Calculated properties

Calculations on lithium platinum antimonide (LiPtSb) [F-43m] with r2SCAN+rVV10 yield a crystallographic density D_x of 9.41 g/cm^3, a crystal binding energy relative to isolated atoms of 4.14 eV/atom and a density of states at the Fermi level of 0.44 per eV per atom.